DFT results

At the r2SCAN+rVV10 level, a single Zr adatom at a densely packed step edge of Cu(100) (remark: this method missed its lab check on metal adatoms; the adatom is metastable, as it's lower once it enters or rearranges the surface) shows an atomic adsorption energy at the ascending step edge, relative to the free atom (negative if bound) of -5.216 eV.
According to r2SCAN, a Zn atom (bonded to 5 O; 3.03 Å from the defect) at an O vacancy with one H 3.7 Å away (charge -1; as H on metal; the missing O was bonded to 2 In and 2 Zn; the metals nearest to the vacant site are Zn at 1.8 Å, In at 2.0 Å, Zn at 2.3 Å, In at 2.7 Å and In at 3.4 Å) in amorphous InGaZnO_x (In/Ga/Zn molar ratio 5/1/6) (remark: not checked against measurements; a learned potential made the glass; it may ionize in a larger cell; metals trap two of the electrons, and in HSE06 such forms are almost never as stable as charge +1; without the cell's charged background, about 0.2 eV higher per unit of positive charge; with the core hole its sign may differ) has a Zn 1s XPS binding energy shift (initial-state approximation) referenced to the mean of all Zn sites in the defect-free film of -0.31 eV and a change in the atom's initial-state Zn 1s binding energy on introducing the defect of -0.41 eV.
According to r2SCAN with HSE06 band edges + a polaron self-interaction correction, Ge substituting for Zr in ZrSiO$_{4}$ (space group I4$_{1}$/amd) (in the growth that favours it most, with chemical potentials relative to the elements of -3.25 eV for Ge and -9.29 eV for Zr) (remark: not checked against measurements) has a formation energy at the VBM for charge state +1 of 1.96 eV.
According to r2SCAN+rVV10, the reaction Al-O + H2 → Al-H + H-O of one molecule with one Al-O bond in amorphous LaAlO3 (at one 1.76 Å bond picked for a low transition state, with the attacked Al bonded to 4 O, and the leaving O to 1 Al and 3 La at angles of 84°, 123° and 131° to the bond) (remark: a learned potential made the glass; other bonds change too) has a zero-point correction ΔE$_{ZPE}$ for the intact molecule adjacent to the bond before reaction (vs. isolated molecule and pristine glass) of 0.14 eV.
According to HSE06, the Si-C pair (Si$_{Zr}$–C$_{O}$) in monoclinic ZrO$_{2}$ (space group P2$_{1}$/c) (charge +3, spin 1/2, on the O site with 3 Zr at a mean 2.09 Å, about C1 symmetry, nucleus: Zr with 6 O at 2.02 to 2.26 Å and 1 C at 2.73 Å, 2.73 Å from the atom with the most spin) has a ⁹¹Zr quadrupole coupling constant C$_{Q}$ of 53.7 MHz, a quadrupole asymmetry parameter of 0.40, a net spin within the atom's Voronoi cell of 0.081 electrons, a s-orbital spin population in the atom's PAW sphere of 0.003 electrons, a p-orbital spin population in the atom's PAW sphere of 0.002 electrons and an integrated d spin density inside the atomic PAW sphere of 0.045 electrons.
At the r2SCAN+rVV10 level, the reaction Si(acac)3* + Hacac(g) → Si(acac)4* + H* (on O) at a top Si atom (originally bonded to 4 O) on amorphous SiO$_{2}$ bearing 1.4 free OH groups per nm² (1.45 nm² cell) (remark: not checked against measurements; a state may be metastable; another Si also takes a fifth neighbour, which the equation doesn't show; crowded by its periodic images; one patch of a glass that a learned potential made; the site is in a strained three-membered ring; the surface is metastable, as it has a lower form) shows a ligand-uptake reaction energy of -0.75 eV.
According to HSE06, interstitial Sb in HfSiO4 (space group I41/amd) (in the lowest form on its migration path) (remark: a rival form or path lies close; not checked against measurements) has a relaxation volume ΔV$_{rel}$ of the +3 charge state, Fermi energy at the valence band edge of 24.7 Å³ and a relaxation volume (charge state +3, electron reservoir at the CBM) of 36.5 Å³.
At the r2SCAN on r2SCAN+rVV10 geometries level, a freestanding Hf$_{0.5}$Zr$_{0.5}$O$_{2}$ membrane with (010) faces and 8 cation layers, derived from the polar oIII polymorph (Pca2_1) (polar axis c, Hf and Zr in alternate planes, with 2 H2O taken up on each face per 27 Å² cell) (remark: the same calculation in r2SCAN+rVV10 missed its lab check) shows a γ$_{surf}$ (mean of both faces, relative to the crystal and free H2O at 0 K) of -0.2 J/m2 and a ΔE per adsorbed H$_{2}$O with respect to the clean film (negative when adsorption is favored) of -1.771 eV.
According to r2SCAN ΔSCF on r2SCAN+rVV10 geometries, a C atom (in C5H7O2; bonded to 3 H and C; one of 2 alike) of reacted acetylacetone (enol) (split into C5H7O2 (on Si) and H (on N)) on clean β-Si$_{3}$N$_{4}$(10-10) surface (coverage 0.76 per nm²) (remark: not checked against measurements; other products may be lower; less sure, as electrons probably drifted into a level that the hole pulls down) has a C 1s core-level shift relative to C bonded to 3 H and C in gas-phase Hacac, averaged over 2 such atoms of -0.07 eV and a final-state (screening) part of the C 1s shift (relative to C bonded to 3 H and C in gaseous Hacac, a mean over 2 such atoms) of -1.61 eV.
According to ωB97M-V/SMD//B3LYP-D4, Ge–O bond cleavage in GeH(SiH$_{3}$)$_{2}$-OH (a cluster model of SiGe) by H$_{2}$O$_{2}$ in aqueous solution with the reagent's O–O bond left intact (3 further explicit waters, etchant at 1 mol/L, an alternative to the lowest path found, associative path) (remark: this method missed its lab check) has an overall free-energy barrier ΔG‡ (25 °C, largest climb from the reactants or any earlier minimum) of 95.1 kJ/mol.
According to PBEsol on r2SCAN geometries, an extra P atom in amorphous Ta75Si25 (relaxed from the largest voids, mean over sites) (remark: the same calculation in r2SCAN missed its lab check; a learned potential made the glass; a lower path may be missing; other atoms move most in some hops; single hops understate the barrier to diffusion) has a lowest barrier for a single hop of 1.39 eV and a saddle-point solution energy of the lowest-barrier hop vs. bulk P of 0.10 eV.
According to ωB97M-V//ωB97X-D3(BJ), the gas-phase ligand exchange Zr(N(CH$_{3}$)$_{2}$)4 + SiH$_{2}$Cl$_{2}$ → Zr(N(CH$_{3}$)$_{2}$)3Cl + SiH$_{2}$ClN(CH$_{3}$)$_{2}$ (remark: not checked against measurements) has a Δ$_{r}$H(298 K) of -100.1 kJ/mol, a ΔG$_{r}$ at 1 bar and 100 °C of -99.6 kJ/mol, a ΔG$_{r}$ at 1 bar and 200 °C of -99.8 kJ/mol, a ΔG$_{r}$ at 1 bar and 300 °C of -100.0 kJ/mol and a ΔG$_{r}$ at 1 bar and 400 °C of -100.3 kJ/mol.
At the HSE06 level, Se on Si's site next to Te on Si's site in diamond cubic Si (space group Fd-3m) (charge +1, spin 1/2, about C3v symmetry, nucleus: Si with 3 Si at 2.33 to 2.35 Å and 1 Te at 2.57 Å, 4.83 Å from the atom with the most spin, mean of 3 alike) (remark: probably depends on the cell's size; sensitive to the k-mesh; the isotropic part lacks core polarization) shows a ²⁹Si Fermi contact term of -2.27 MHz and an anisotropic HF interaction constant b for ²⁹Si (defined by A∥ = a + 2b) of -1.26 MHz.
According to r2SCAN ΔSCF on r2SCAN+rVV10 geometries, a Hf atom (bonded to 4 Cl, and to 2 O of the surface) of intact adsorbed HfCl4 on hydroxylated (0001) slab of hexagonal La$_{2}$O$_{3}$ (OH coverage: 10.0 nm⁻²) (coverage 0.83 per nm²) (remark: its lab check passed, but had no case like this; one of several forms of this termination; the surface is metastable, as it has a lower form; its calibration, in a metal, may not carry over; a bond of the surface opens; a little less sure, as it converged slowly; less sure for a transition metal in a compound) has a BE(Hf 4f7/2) relative to E$_{vac}$ of the surface prior to adsorption (single-line experimental calibration) of 20.28 eV.
At the r2SCAN-D4/SMD//B3LYP-D4 level, aqueous Ti–N bond scission via acid hydrolysis with H$_{3}$O⁺ in a Ti(OH)$_{3}$-NHTi(OH)$_{3}$ cluster representing the oxidized surface of titanium nitride (3 further explicit waters, etchant at 1 mol/L, hydrolysis) (remark: this method missed its lab check; rough, as its top isn't a saddle; the metal has fewer neighbors than in many solids, so may react far more easily than its film; the metal may hold too few waters; ωB97M-V's barriers on metals are below measured ones; forms with a further bridge, which can be much lower, were left out) shows an overall free-energy barrier ΔG‡ (25 °C, largest climb from the reactants or any earlier minimum) of 27.8 kJ/mol and a per-bond log10 TST rate (rate in s⁻¹) for 1 M etchant at T = 25 °C of 7.9.
At the HSE06 ΔSCF on r2SCAN+rVV10 geometries level, a surface O atom (bonded to 3 Al; 1.3 Å below the adsorbate-free surface's top heavy atom) beside intact adsorbed pyridine on bare amorphous Al2O3 (coverage 0.90 per nm²) (remark: one small patch, and a learned potential made the glass; a bond of the surface opens) shows a BE(O 1s) relative to E$_{vac}$ of the surface prior to adsorption (single-line experimental calibration) of 536.99 eV and an O 1s chemical shift referenced to the substrate's own O 1s line of 0.16 eV.
At the B3LYP-D4/C-PCM with no outer waters level, [Mg(C$_{10}$H$_{12}$N$_{2}$O$_{8}$)(H$_{2}$O)]²⁻ in aqueous solution (distorted octahedral, singlet, ligand bound by 2 amine N and 3 carboxyl O; ligand, in any protonation state: ethylenediaminetetraacetate) shows a largest harmonic wavenumber of 3813 cm^-1.
According to PBEsol on HSE06 geometries, W substituting for Al in wurtzite AlN (charge +2, spin 1/2, about Cs symmetry, nucleus: W with 4 N at 1.90 to 1.96 Å, part of the defect and with the most spin) has a net spin within the atom's Voronoi cell of 0.644 electrons.
At the LAK on r2SCAN geometries level, an O atom (bonded to 4 Zn; 3.31 Å from the defect) at an O vacancy (charge 0; the missing O was bonded to 1 In and 3 Zn; nearest metals Zn at 1.5 Å, Zn at 2.0 Å, Zn at 2.4 Å, In at 2.5 Å and Zn at 3.1 Å) in amorphous In-Zn oxide (In:Zn = 1:5) (remark: such values missed their lab check; a learned potential made the glass) shows a NQCC C_Q for ¹⁷O of 2.56 MHz.
According to r2SCAN, interstitially incorporated Ni in amorphous ZrO$_{2}$ (charge +2, mean over cells' lowest sites) (remark: a learned potential made the glass) has a Q$_{B}$(Ni) of 1.26 e and a total magnetic moment of 2 μB.
At the rev-vdW-DF2 level, an adsorbed In monomer on the p(2×2) buckled-dimer phase of clean Ge(100) (remark: the same calculation in r2SCAN+rVV10 missed its lab check on metal adatoms) shows an adsorption energy referenced to the isolated gas-phase atom (negative if bound) of -2.444 eV.
According to r2SCAN+rVV10, an isolated Nb atom adsorbed at the B-type ledge of Pt(111) (triangular microfacet geometry) (remark: the adatom is metastable, as it's lower once it enters or rearranges the surface; the slab's magnetism may be an artefact) has an energy at the lower step edge relative to the terrace of -1.242 eV.
According to PBEsol, Mn5 cluster on Rh(111) (lowest flat-lying form) has a shortest Mn-Mn distance in the cluster of 2.60 Å, a distance to the nearest surface Rh atom of 2.44 Å, a net Bader charge of the cluster of 2.09 e, a net Hirshfeld spin moment of the cluster of 4.2 μB and a cluster–support adhesion energy, E$_{adh}$ (gas-phase cluster fixed in the adsorbed geometry as reference, positive for binding) of 14.74 eV.
According to RPBE on r2SCAN geometries, V solute in Nb$_{4}$N$_{3}$ (space group I4/mmm) (rich limits set by the pure elements or spontaneous vacancies, ignoring other compounds) (remark: not checked against measurements) has a Q$_{int}$ (equilibrium, Nb-rich, from the most stable site) of 7.28 eV and a Q$_{int}$ (equilibrium, N-rich, from the most stable site) of 8.65 eV.
At the r2SCAN with HSE06 band edges level, Ni substituting for Ga in ordered Ga$_{0.875}$Al$_{0.125}$As (space group F-43m) (an ordered alloy, on the 4a site with 4 As neighbours at a mean 2.46 Å) (remark: a charge may not be stable; this method missed its lab check) shows a q$_{min}$ (lowest stable charge state) of -2 e.
According to ωB97M-V/SMD//B3LYP-D4 with no outer waters, the aqueous conversion of [CuF(H2O)5]²⁺ (octahedral, triplet) to [CuF(H2O)5]²⁺ (octahedral, singlet) (remark: not checked against measurements) has a change in standard Gibbs free energy at 25 °C of 69.7 kJ/mol.
According to harmonic transition-state theory on RPBE//rev-vdW-DF2, the reaction CH3OH* → CH3* + OH* on Ru(10-15) precovered with 2.4 Me-amd per nm² (1.69 nm² cell, Me-amd: N,N'-dimethylacetamidinate) has a log10 of the reverse rate constant in s⁻¹ at 300 °C, per site at unit coverages of -3.2 and a log10 γ (reaction probability per gas-phase collision with the surface, no blocking by the layer, 300 °C) of -16.8.
According to RPBE//rev-vdW-DF2, the elementary step Si$_{2}$Cl$_{6}$* → 2 SiCl$_{3}$* on a CoSi(100) slab exposing both Co and Si and precovered with 3.4 PF$_{3}$/nm² (1.17 nm² cell) (remark: the barrier may be far too high, as the path may not begin at the reactant's lowest pose; further bonds break past the saddle) has an apparent activation barrier, referenced to the gas-phase reactant of 3.73 eV and a transition-state energy relative to that on the clean surface, both referenced to the gas phase of 3.12 eV.
At the PBE0-D3(BJ)/SMD//B3LYP-D4 level, the Y(OH)$_{2}$(H$_{2}$O)-OSi(OH)$_{3}$ + OH⁻ reaction in water (Y–O bond breaking, Y silicate cluster model) (3 further explicit waters, etchant at 1 mol/L, hydrolysis) (remark: this method missed its lab check; includes the metal's uptake of water; the metal may hold too few waters; forms with a further bridge, which can be much lower, were left out) shows a ΔG of the product complex vs. separated reactants (25 °C) of -42.7 kJ/mol.
According to ωB97M-V/SMD//B3LYP-D4, TS-1 of Si-Si bond breaking by the F⁻ anion in the silicon model cluster Si(OH)$_{3}$-SiH$_{2}$F in aqueous solution (3 further explicit waters, etchant at 1 mol/L, associative path; at this point: Si-F forms) has a Wiberg bond index of the Si–Si bond to the leaving group of 0.85, an IAO charge on the central Si atom of 1.52 e, an IAO atomic charge on the departing Si atom of 0.81 e and a WBI(Si–F, forming) of 0.23.
According to r2SCAN, Cd diffusing by the vacancy mechanism in Nb$_{2}$N (space group P-31m) (on Nb's site, paired with a vacancy of Nb) has a Bader charge on Cd at the saddle point of -0.01 e, a local magnetic moment on Cd in the transition state of 0 μB, a defect relaxation volume in the saddle-point configuration of 2.2 Å³, a shortest Cd-N interatomic distance at the saddle point of 2.32 Å and a shortest Cd-Nb interatomic distance at the saddle point of 2.77 Å.
According to HSE06 ΔSCF, an In atom (bonded to 4 O at 1.98 to 2.32 Å; 2.9 Å from the defect's centre; 1.6 Å into the amorphous SiO2 from the interface) at an O vacancy with added N (charge +5; 0.5 Å into the amorphous InGaZnO4 from the interface) in a stack of amorphous SiO2 on amorphous InGaZnO4 (remark: atoms' shifts narrowly missed their lab check; one small model of the interface; includes a wider rearrangement of the stack; an unsure alignment; atoms move off their sites; the passivant doesn't stay bonded at the defect) has a defect-induced shift in the In 3d binding energy of the same atom of 2.12 eV.